{"compound": "tetragonal FePt3Pd12", "space_group": "P4/mmm, tetragonal", "method": "DFT-PBEsol", "cell volume per atom [Å^3/atom]": 14.5}
{"compound": "hexagonal MnWC2", "space_group": "P63/mmc, hexagonal", "method": "DFT-PBEsol", "ΔHf [eV atom⁻¹]": 0.01}
{"compound": "antifluorite K2ReCl6", "space_group": "Fm-3m", "system": "+3% uniaxial strain along [001]", "method": "GW (G0W0@r²SCAN)", "remark": "not the ground state", "calculated bandgap energy [eV]": 3.74}
{"compound": "tetragonal Cd4SnSe5", "space_group": "I4/mmm, tetragonal", "system": "[110] axis strained uniaxially by -0.75%", "method": "DFT-r2SCAN", "density of electronic states g(E) within roughly 0.2 eV on either side of the Fermi level [states/eV per atom]": 0.123, "strain energy [meV atom⁻¹]": 0.409, "axial stress under uniaxial loading (tensile positive) [GPa]": -0.667}
{"compound": "hexagonal Zr5CdPb3", "space_group": "P63/mcm, hexagonal", "system": "(0001) biaxial strain, ε = +0.5%", "method": "mTASK", "density of electronic states g(E) within roughly 0.4 eV on either side of the Fermi level [states/eV per atom]": 0.656}
{"compound": "tetragonal Pb2SnZnTe4", "space_group": "P4/mmm, tetragonal", "system": "8 GPa", "method": "PET-OMat-S (machine-learned potential)", "cell volume per atom [Å^3/atom]": 28.0}
{"compound": "Ge2S3H2", "space_group": "R-3", "system": "+1.5% biaxial strain in the (0001) plane, other dimensions held", "method": "rev-vdW-DF2", "remark": "doubtful: two programs disagree under rev-vdW-DF2", "hole effective mass (harmonic mean over directions) [m₀]": 5.926}
{"compound": "tetragonal CaZrPb2O6", "space_group": "P4mm, tetragonal", "system": "in the CaTiPb2O6 lattice", "method": "DFT-r2SCAN", "average nearest-neighbor distance ⟨dNN⟩ [Å]": 2.103, "first-shell ⟨d⟩ at the Zr site [Å]": 1.920}
{"compound": "cubic IrIn4", "space_group": "Im-3m, cubic", "system": "in the CoIn4 lattice", "method": "DFT (LDA)", "density of electronic states g(E) within roughly 0.2 eV on either side of the Fermi level [states/eV per atom]": 0.715}
{"compound": "MnRu2Al3", "space_group": "P4/mmm", "method": "DFT-HSE06", "calculated bandgap energy [eV]": 0.00}
{"compound": "SrCo2B2", "space_group": "Fddd", "method": "PET-OMat-S (machine-learned potential)", "lowest Γ-point phonon frequency excluding acoustic modes (imaginary reported as negative) [cm^-1]": 116.4}
{"compound": "orthorhombic Ca3YNP2", "space_group": "Immm, orthorhombic", "system": "[001] axis strained uniaxially by +1.5%", "method": "DFT-HSE06", "calculated minimum direct energy gap [eV]": 1.663}